1. O-substituted wurtzite AlN (anion-site fraction 6.25%) with compensating cation vacancies (cation-site fraction 2.08%), (0001) film at -2% biaxial strain, Al47N45O3 cell, uniform polarization reversal through the layered hexagonal structure: r2SCAN+rVV10 spontaneous polarization (half the charge switched along c) 140.5 μC/cm², mean travel of the anions relative to the cations 1.238 Å, effective charge of an anion over its travel -2.85 e